DFT results

- orthorhombic Pt₅Nb₂Ta₂ (Immm): r2SCAN meta-GGA crystal density 17.23 g cm⁻³, average nearest-neighbor distance ⟨dNN⟩ 2.783 Å, lattice parameter a 3.848 Å, unit-cell edge length b 8.698 Å, cell parameter along the c axis 8.772 Å, Ta–neighbour distance averaged over the 12 closest atoms 2.864 Å
- orthorhombic MoKCs₂Br₃Cl₃ (Fmm2): HSE06 hybrid DFT crystal density 3.519 g cm⁻³, average nearest-neighbor distance ⟨dNN⟩ 2.835 Å, lattice parameter a 10.92 Å, unit-cell edge length b 11.50 Å, cell parameter along the c axis 11.23 Å, average nearest-neighbor distance for bromine atoms 2.604 Å
- orthorhombic SnSr₂P₂ (Cmc2₁): HSE06 hybrid DFT crystal density 4.290 g cm⁻³, average nearest-neighbor distance ⟨dNN⟩ 2.778 Å, lattice parameter a 4.033 Å, unit-cell edge length b 20.44 Å, cell parameter along the c axis 6.684 Å, average nearest-neighbor distance for phosphorus atoms 2.588 Å
- LaYNi2O5 (Pm): HSE06 hybrid DFT crystal density 6.406 g cm⁻³, average nearest-neighbor distance ⟨dNN⟩ 2.008 Å, lattice parameter a 6.439 Å, unit-cell edge length b 5.318 Å, cell parameter along the c axis 6.438 Å, β (conventional cell) 90.30 degrees
- Na2GaBO4 (I-4): DFT (PBEsol) crystal density 3.707 g cm⁻³, average nearest-neighbor distance ⟨dNN⟩ 1.749 Å, lattice parameter a 4.939 Å, cell parameter along the c axis 6.996 Å, Na–neighbour distance averaged over the 4 closest atoms 2.331 Å
- monoclinic MoBi₂O₆ (C2/m): r2SCAN meta-GGA crystal density 8.180 g cm⁻³, average nearest-neighbor distance ⟨dNN⟩ 2.038 Å, lattice parameter a 16.09 Å, unit-cell edge length b 3.817 Å, cell parameter along the c axis 8.253 Å, β (conventional cell) 102.3 degrees; vs observed: MoBi2O6 (γ, koechlinite, Pca21): density 8.25 g/cm³ (X-ray density)
- PbSnSTe (Pmm2): r2SCAN meta-GGA crystal density 6.728 g cm⁻³, average nearest-neighbor distance ⟨dNN⟩ 2.943 Å, lattice parameter a 4.327 Å, unit-cell edge length b 6.256 Å, cell parameter along the c axis 8.856 Å, S–neighbour distance averaged over the 6 closest atoms 3.029 Å
- rhombohedral ZnMnSc₆N₂ (R32): DFT (PBEsol) crystal density 4.228 g cm⁻³, average nearest-neighbor distance ⟨dNN⟩ 2.306 Å, lattice parameter a 6.135 Å, cell parameter along the c axis 15.11 Å, Zn–neighbour distance averaged over the 3 closest atoms 2.756 Å, Mn–neighbour distance averaged over the 3 closest atoms 2.730 Å
- trigonal V₄Sr₅O₁₅ (P-3m1): HSE06 hybrid DFT crystal density 5.168 g cm⁻³, average nearest-neighbor distance ⟨dNN⟩ 1.962 Å, lattice parameter a 5.423 Å, cell parameter along the c axis 11.12 Å, V–neighbour distance averaged over the 3 closest atoms 1.735 Å
- AgAuCdO4 (P-1): HSE06 hybrid DFT crystal density 9.051 g cm⁻³, average nearest-neighbor distance ⟨dNN⟩ 2.042 Å, lattice parameter a 5.928 Å, unit-cell edge length b 5.930 Å, cell parameter along the c axis 6.526 Å, Ag–neighbour distance averaged over the 4 closest atoms 1.991 Å
- BiS2 (C2/m): HSE06+D3 crystal density 6.269 g cm⁻³, average nearest-neighbor distance ⟨dNN⟩ 2.408 Å, lattice parameter a 15.76 Å, unit-cell edge length b 4.015 Å, cell parameter along the c axis 11.50 Å, β (conventional cell) 127.3 degrees
- Mg6ZnInGa (P-62c): r2SCAN meta-GGA crystal density 3.573 g cm⁻³, average nearest-neighbor distance ⟨dNN⟩ 2.865 Å, lattice parameter a 7.976 Å, cell parameter along the c axis 6.675 Å, Ga–neighbour distance averaged over the 11 closest atoms 3.038 Å, In–neighbour distance averaged over the 11 closest atoms 3.062 Å